Simulation summary

## amorphous ternary oxide containing indium and zinc in a mole ratio of 2 to 1, O atom (bonded to 3 In and 1 Zn; 3.60 Å from the defect) at interstitial H (charge -1; as H on metal; nearest metals Zn at 1.7 Å, In at 1.9 Å, Zn at 2.8 Å, Zn at 3.0 Å and Zn at 3.4 Å)
LAK on r2SCAN geometries results
remark: such values missed their lab check; a learned potential made the glass; usually not the lowest form at this charge; includes a lasting rearrangement of the glass
nuclear quadrupole coupling constant C_Q of ¹⁷O: 2.82 MHz

## gaseous C6F14, name: perfluorohexane
G0W0@ωB97X-D3(BJ)//ωB97X-D3(BJ) results
binding energy of occupied level 1, counted from the highest, with levels of like energy grouped: 13.0 eV
binding energy of occupied level 2, counted from the highest, with levels of like energy grouped: 14.3 eV
binding energy of occupied level 3, counted from the highest, with levels of like energy grouped: 15.2 eV
binding energy of occupied level 4, counted from the highest, with levels of like energy grouped: 15.8 eV
binding energy of occupied level 5, counted from the highest, with levels of like energy grouped: 16.2 eV
binding energy of occupied level 6, counted from the highest, with levels of like energy grouped: 16.6 eV

## SrZrO₃ (perovskite, 8 f.u.) with 1 Bi-for-Sr and 1 Li-for-Sr substitutions, lowest-energy configuration found, zero stress, space group Pm, pseudocubic axes with a ≤ b ≤ c
PBEsol on r2SCAN+rVV10 geometries results
remark: not checked against measurements
mean Born effective charge Z*aa of Bi: 4.26 e
bb component of the Born effective charge tensor averaged over Bi sites: 4.08 e
mean bismuth Born dynamical charge along c: 4.67 e
mean Born effective charge Z*aa of Zr: 5.99 e
bb component of the Born effective charge tensor averaged over Zr sites: 5.79 e
mean zirconium Born dynamical charge along c: 5.84 e

## OsSi [Pm-3m], free-standing 0.94 nm diameter [100] nanowire, 16 atoms per repeat, as Os8Si8, 300 K, current along the wire
PBEsol on rescaled r2SCAN geometries results
remark: not checked against measurements; functionals differ widely on its moments; its moments gain little, and may vanish with more k-points
G_ball: 8.72 G₀
area-specific ballistic conductance G_bal/A: 0.978 ×10¹⁵ S/m²
bulk-normalized ballistic conductance per area: 2.20
conductivity normalised by its bulk value at the same constant τ: 0.857

## zinc-blende ZnSe [F-43m], Pt on Zn's site
r2SCAN with HSE06 band edges results
remark: a charge may not be stable
lowest stable charge state: -2 e

## wurtzite GaN (101̄0) slab model (space group P63mc, 6 cation layers, no substrate), 1 Sc_Ga in a bare 2×1 cell of 33 Å², dopants in the first cation layer
r2SCAN+rVV10 results
remark: not checked against measurements
average change in bond vectors upon doping, cation layer 1 counted from the surface near the dopants: 0.15 Å
average change in bond vectors upon doping, cation layer 2 counted from the surface near the dopants: 0.02 Å
average change in bond vectors upon doping, cation layer 3 counted from the surface near the dopants: 0.01 Å
average change in bond vectors upon doping, cation layer 4 counted from the surface near the dopants: 0.00 Å
average change in bond vectors upon doping, cation layer 5 counted from the surface near the dopants: 0.00 Å
average change in bond vectors upon doping, cation layer 6 counted from the surface near the dopants: 0.00 Å

## w-AlN, germanium–carbon complex (Ge_{Al}–C_{N}), in the q = -2 charge state
r2SCAN results
average partial charge from Bader analysis of 3 aluminum atoms 2.5 Å away from the defect center: 2.38 e
average partial charge from Bader analysis of 2 nitrogen atoms 2.5 Å away from the defect center: -2.23 e
average partial charge from Bader analysis of 2 nitrogen atoms 3.0 Å away from the defect center: -2.40 e
Al Bader charge (one atom, 3.2 Å from the defect center): 2.41 e
average partial charge from Bader analysis of 2 nitrogen atoms 3.3 Å away from the defect center: -2.42 e
average partial charge from Bader analysis of 2 aluminum atoms 3.6 Å away from the defect center: 2.41 e

## monoclinic HfO2 [P21/c], Sr on Hf's site next to interstitial Li, charge 0, spin 1/2, about C1 symmetry, nucleus: Li with 4 O at 1.83 to 2.01 Å and 3 Hf at 2.57 to 2.76 Å, part of the defect, 2.79 Å from the atom with the most spin
HSE06 results
remark: this charge is never the stable one
isotropic hyperfine constant a(⁷Li): -1.86 MHz
⁷Li dipolar hyperfine coupling T (A∥ = a_iso + 2T): 1.64 MHz
nuclear quadrupole coupling constant of lithium-7: -0.25 MHz
ηQ: 0.84
net unpaired spin inside the atomic Voronoi polyhedron: -0.004 electrons
l = 1 component of the spin population in the atom's PAW sphere: -0.001 electrons

## one Y atom on free-standing monolayer 1H-MoS2 with O in place of both S atoms of one column
r2SCAN+rVV10 results
remark: not checked against measurements
through-sheet diffusion barrier from the deepest site: 4.23 eV

## reaction Rh(EtCp)(cod)* + O* → Rh(cyclo[C(CHCH3)CHCHCHCH])(cod)* + OH* on Rh(211), cod: 1,5-cyclooctadiene
rev-vdW-DF2 results
remark: the barrier may be far too high, as the path may not begin at the reactant's lowest pose
C-H bond length in the transition state (breaking bond): 1.36 Å
length of the forming H-O bond in the transition state: 1.20 Å
rigid-slab imaginary frequency at the first-order saddle point, given as a positive number: 1405 cm^-1
Bader charge on the adsorbate in the transition state (net): -0.80 e
zero-point energy correction to the forward activation energy: -0.21 eV

## C54-TiSi₂(111) surface step SiH₂I₂(a) → SiH₂I(a) + I(a) (Si-terminated, 10.3 CH₃/nm² preadsorbed), simulation cell of 1.36 nm² in the surface plane
harmonic transition-state theory on rev-vdW-DF2 results
remark: this method missed its lab check on clean surfaces' barriers; the surface itself rearranges; the layer rearranges into a lower form than its reference; the layer has a lower arrangement that the search missed; counts from the reactant's rearranged layer; may include a further rebuilding of the surface; the barrier may be too low, as DFT didn't follow the whole path
log₁₀ of the forward rate constant kf (s⁻¹) at 200 °C: -4.6
log₁₀ of the forward rate constant kf (s⁻¹) at 300 °C: -1.4
log₁₀ of the forward rate constant kf (s⁻¹) at 400 °C: 0.9

## Mo₃Si [Pm3̄n, no. 223], silver diffusing by the vacancy mechanism, Mo sublattice, paired with V_Mo, rich limits at the elemental references or the onset of spontaneous vacancy formation, other compounds not considered
PBEsol on r2SCAN geometries results
remark: the same calculation in r2SCAN missed its lab check; an upper bound; diffusion in real samples may be far faster
Q with thermal equilibrium vacancies (Mo-rich limit): 4.22 eV
Q with thermal equilibrium vacancies (Si-rich limit): 3.72 eV

## gas-phase reaction W(OH)₃F₃ + H₂O → W(OH)₄F₂ + HF
transition-state theory with Eckart tunneling on CCSD(T)//ωB97X-D3(BJ) results
remark: the same calculation in ωB97M-V missed its lab check on rates; its basis overbinds saddles with such heavy atoms, so the barrier is probably too low
log₁₀[k∞(100 °C)/(cm³ molec⁻¹ s⁻¹)]: -21.9
log₁₀[k∞(200 °C)/(cm³ molec⁻¹ s⁻¹)]: -20.3
log₁₀[k∞(300 °C)/(cm³ molec⁻¹ s⁻¹)]: -19.2
log₁₀[k∞(400 °C)/(cm³ molec⁻¹ s⁻¹)]: -18.4

## a (101) superlattice of rutile TiO2 and HfO2, 1 and 3 cation planes in turn, stress-free, space group Pc, the ideal rutile cell's axes
PBEsol on r2SCAN+rVV10 geometries results
remark: this method missed its lab check
high-frequency dielectric constant along a: 4.97
ε∞ (E ∥ b): 5.07
optical dielectric constant along the c axis: 5.68

## Al₃Ni₂ [P3̄m1, no. 164], D5_13, tensile loading in the [101̄0] direction under uniaxial stress
RPBE results
true tensile stress at 15% strain: 16.2 GPa
true tensile stress at 17.5% strain: 16.6 GPa
true tensile stress at 20% strain: 16.4 GPa
true tensile stress at 22.5% strain: 15.7 GPa

## B₂H₆ on an otherwise clean Pd(111) surface, associative (non-dissociative) adsorption at 0.95 nm⁻²
vdW-DF2 results
remark: the same calculation in r2SCAN+rVV10 missed its lab check; at best metastable, as a reacted form is lower in r2SCAN+rVV10
adsorbate binding energy Eb (more negative = stronger binding): -0.31 eV

## WO₃ in the amorphous state, reaction W-O + NH3 → W-NH2 + H-O of one molecule with one W-O bond, at one 1.69 Å bond picked as typical, with the attacked W bonded to 6 O, and the leaving O to 1 W, in the product
r2SCAN+rVV10 results
remark: a learned potential made the glass; its cells are open ones, with large voids; the attacked bond doesn't fully break
partial charge of the attacked tungsten from Bader analysis: 2.99 e
Bader effective charge of the departing O atom: -1.10 e
q_Bader(N of the molecule): -1.21 e
Bader charge of the transferred hydrogen: 0.67 e

## bixbyite In2O3 [Ia-3], Hf on In's site next to a vacancy of O, on the In site with 6 O neighbours at a mean 2.19 Å, net spin 1 μB at charge +2 and 0 μB at charge +1
HSE06 results
remark: the pair isn't bound at some charges; the host also self-traps holes; from an extrapolated curve; such barriers missed their lab check, and real ones can be far lower
Marcus barrier for valence-band hole capture by the +1 charge state: 1.06 eV

## α-Al2O3 [R-3c], Si on Al's site next to Zn on Al's site, charge +1, spin 1/2, about C1 symmetry, nucleus: O with 3 Al at 1.84 to 1.95 Å and 1 Zn at 1.92 Å, 2.7 Å from the atom with the most spin
r2SCAN on HSE06 geometries results
quadrupolar coupling constant χ of oxygen-17: -3.82 MHz
net unpaired spin inside the atomic Voronoi polyhedron: 0.148 electrons

## the gas-phase protolysis TaI5 + H2O2 → Ta(OOH)I4 + HI
r2SCAN-D4//ωB97X-D3(BJ) results
remark: the same calculation in ωB97M-V missed its lab check on transition metals' reaction enthalpies
enthalpy change of the reaction at 298 K: -46.8 kJ/mol

## O vacancy close to the SiO₂/Al₀.₂₅Ga₀.₇₅N interface for the two polar orientations of Al₀.₂₅Ga₀.₇₅N, 2.7 Å deep in a-SiO₂ on N-face Al₀.₂₅Ga₀.₇₅N (0001̄), interface 2, 2 Si neighbours
HISS results
remark: one site in one model; includes a wider rearrangement of the stack; not converged with the cell's size; the same calculation in HSE06 missed its lab check
(+2/0) charge transition level above the VBM of Al₀.₂₅Ga₀.₇₅N: 3.92 eV

## one HF molecule on free-standing monolayer 1H-MoS2 with a vacancy of one Mo and three of its S neighbours (cut from the upper face), dissociated, chemisorbed
HSE06-D3(BJ) on r2SCAN+rVV10 geometries results
remark: the defect has reconstructed, with an atom moved to another site; one such state, which may not be the lowest
largest antiparallel atomic moment, magnitude in the PAW sphere: 0.32 Bohr magnetons
maximum atomic magnetic moment, absolute value integrated over the PAW sphere: 0.54 Bohr magnetons
calculated HOMO–LUMO gap at the Γ point in a periodic sheet of 77 atoms: 0.93 eV

## silicon (100)-(2×1) with a single hydrogen on each dimer atom, etch step F2(g) → 2 F (together on a further Si), with the surface's Si-Si and Si-H parted, and Si-H formed (the first reaction of F2 near the Si-Si dimer bond of (*Si)2(*SiH)SiF), lateral cell area of 1.18 nm²
r2SCAN+rVV10 results
remark: other bonds change too
ΔZPE of reaction (separated reactants → product): 0.07 eV

## monoclinic ZrO₂ [P2₁/c, no. 14], substitutional technetium on the zirconium site (Tc_{Zr}), charge +1, spin 1, about C1 symmetry, nucleus: Tc with 7 O at 1.92 to 2.17 Å, part of the defect and with the most spin
DD-PBE0 on HSE06 geometries results
remark: transition-metal guests' couplings missed their lab check; the orbital term is left out, and may be large
isotropic ⁹⁹Tc hyperfine coupling a: -332 MHz
technetium-99 anisotropic hyperfine coupling b (A∥ = a + 2b): 38.1 MHz